{"formula": "P-doped Σ7 (321)[-111] symmetric tilt grain boundary in bcc Mo", "case": "1 solute atom per 0.93 nm²", "xc": "PBEsol", "remark": "the same calculation in r2SCAN missed its lab check", "segregation energy from a substitutional site in bulk Mo (negative if bound) (most stable site) [eV]": -1.55}
{"formula": "Re-segregated Mo(110)/3C-SiC(111) coincidence interface, Si-terminated", "case": "substituting on the most open Mo site, one solute atom per 0.84 nm², matched at 6:5 surface cells, rotated by 19.5°, SiC strained by 2.3% and 0.2%", "xc": "r²SCAN", "remark": "not checked against measurements; an idealized interface, with no sites tried inside the SiC", "segregation energy from a substitutional site in bulk Mo (negative if bound) [eV]": 0.25}
{"formula": "Ta solute at the CSL-matched Mo(110)‖Ru(0001) interface", "case": "substituting on the most open Mo site, one solute atom per 1.05 nm², matched at 15:16 surface cells, rotated by 24.7°, Ru strained by 3% and 0.9%", "xc": "r²SCAN", "remark": "not checked against measurements; an idealized interface, with no sites tried inside the Ru", "segregation energy from a substitutional site in bulk Mo (negative if bound) [eV]": -0.01}
{"formula": "Al segregated to the coincidence interface between Mo(110) and N-terminated wurtzite AlN(000-1)", "case": "substituting on the most open Mo site, one solute atom per 0.84 nm², matched at 6:5 surface cells, rotated by 19.5°, AlN strained by 1.4% and -0.6%", "xc": "r²SCAN", "remark": "not checked against measurements; an idealized interface, with no sites tried inside the AlN", "segregation energy from a substitutional site in bulk Mo (negative if bound) [eV]": 0.04}